DFT results

GaBN2 (space group P-62m)
functional: HSE06@PBE
calculated smallest direct gap: 3.635 eV

LaBiGa2O6 (space group P-3m1), keeping the LaBiAl2O6 lattice
functional: PBE
calculated smallest direct gap: 2.746 eV